Computed values

- the reaction SiH3CH3* → SiH2CH3* + H* on Co/Si-terminated CoSi(100) precovered with 1.3 iPr-amd per nm², 1.56 nm² cell, iPr-amd: N,N'-diisopropylacetamidinate: r²SCAN+rVV10//rev-vdW-DF2 (remark: the same calculation in rev-vdW-DF2 missed its lab check on clean surfaces' barriers; the slab's lower magnetic state isn't used) transition-state energy relative to the separately adsorbed products 0.70 eV, transition-state energy relative to the gas-phase reactant -1.18 eV
- the reaction CH3CH2OH* → CH2CH2OH* + H* on Ru(0001) precovered with 2.5 acac per nm², 1.59 nm² cell, acac: acetylacetonate: RPBE//rev-vdW-DF2 transition-state energy relative to the separately adsorbed products 0.95 eV
- the reaction NH3* → NH2* + H* on Ir(111) precovered with 1.9 (Cp) per nm², 1.61 nm² cell: RPBE//rev-vdW-DF2 (remark: the layer rearranges into a lower form than its reference; the layer has a lower arrangement that the search missed) transition-state energy relative to the separately adsorbed products 0.85 eV
- SiCl2* → SiCl* + Cl* on F-precovered, Si-terminated Mo3Si(110) (14.8 F/nm²), surface cell area 1.35 nm²: optB88-vdW//rev-vdW-DF2 (remark: the same calculation in rev-vdW-DF2 missed its lab check on clean surfaces' barriers; the surface itself rearranges; the layer rearranges into a higher form than its reference, and a lower one may exist; the layer has a lower arrangement that the search missed; the barrier may be too high, as the path starts above the reactants' lowest state; counts from the reactant's rearranged layer; the top may be too high, as its layer is in a higher form than the reactant's; may include a further rebuilding of the surface; only an estimate, as no saddle converged) transition-state energy relative to the separately adsorbed products 1.22 eV